Simulation summary

We ran r2SCAN+rVV10 on the reaction Hf-O + CH3OH → Hf-OCH3 + H-O of one molecule with one Hf-O bond in amorphous HfSiO4 (at one 2.11 Å bond picked as typical, with the attacked Hf bonded to 6 O, and the leaving O to 1 Si and 2 Hf at angles of 92° and 135° to the bond, before the molecule comes) (remark: a learned potential made the glass) and found that its atoms-in-molecules (AIM) charge on the Hf undergoing attack is 2.69 e and its q_Bader(leaving O) is -1.49 e.

When the reaction H2* → 2 H* on Al-terminated γ-TiAl(110) precovered with 8.8 H per nm² (1.37 nm² cell) is calculated with harmonic transition-state theory on optB88-vdW//rev-vdW-DF2 (remark: the same calculation in rev-vdW-DF2 missed its lab check on clean surfaces' barriers), the log10 of the forward rate constant in s⁻¹ at 200 °C is 0.6, the log10 of the forward rate constant in s⁻¹ at 300 °C is 2.2, the log10 of the forward rate constant in s⁻¹ at 400 °C is 3.3, the log10 of the reverse rate coefficient in s⁻¹ per surface site at 300 °C, for unit coverages of the reacting species is 2.5 and the log10 of the reactive sticking coefficient at 300 °C, neglecting site blocking by the layer is -8.8.

We ran HISS on a Si monovacancy near the interface between Si2N2O and Si(001) (0.9 Å into the Si from interface 2, at a site bonded to 1 N + 1 O + 2 Si) (remark: one site in one model; a broken-symmetry spin state; the same calculation in HSE06 missed its lab check) and found that its E_t − E_v (+1/0), Si is 0.29 eV.

We ran r2SCAN with HSE06 band edges on a boron dopant on an oxygen site (BO) in zircon-type ZrSiO4 (remark: the carriers may be the host's own; a charge may not be stable; the host's gap may be too narrow) and found that its (−2/−3) triple acceptor level above the valence band is 5.81 eV and its (−2/−3) triple acceptor level below the conduction band is 0.64 eV.